Computed values

L12 CrPd3 (Pm-3m) by r2SCAN+rVV10 => magnetic moment 0.00 μB/atom
Fe2PdRu9 (P4/mmm) by GGA-PBEsol => magnetic moment 0.10 μB/atom